Computed values

Calculations on the reaction AsH3(g) + Cl* → AsH2* + HCl(g) (exchange with a surface group; the two bonds swap partners) at a surface Ge atom next to Ge on Cl/Si(001)-(2×1) (2.36 nm² slab cell) with transition-state theory on rev-vdW-DF2//r²SCAN+rVV10 (remark: not checked against measurements) yield a log10 r (r in s⁻¹ per free site), from the gas phase at 1 Torr and 400 °C of -3.1, a log10 r (r in s⁻¹ per free site), from the gas phase at 1 Torr and 600 °C of -1.8, a log10 r (r in s⁻¹ per free site), from the gas phase at 1 Torr and 800 °C of -1.0 and a log10 r (r in s⁻¹ per free site), from the gas phase at 1 Torr and 1000 °C of -0.3. Calculations on the Pt–O complex (Pt(Si)–O(i)) in diamond cubic Si (charge -1, spin 1/2, about Cs symmetry, nucleus: Si with 4 Si at 2.32 to 2.37 Å, 3.86 Å from the atom with the most spin, mean of 2 alike) with HSE06 (remark: sensitive to the k-mesh; the isotropic part lacks core polarization) yield an isotropic HFCC of ²⁹Si of -25.2 MHz and an anisotropic HF interaction constant b for ²⁹Si (defined by A∥ = a + 2b) of -3.01 MHz.